Simulation summary

We ran r2SCAN+rVV10 with HSE06 band edges on P63/mmc SrIn2P2(10-10) on R-3m Ca2PI(10-14) and found that its valence offset (film less substrate) is 2.10 eV and its conduction offset (film less substrate) is 0.775 eV.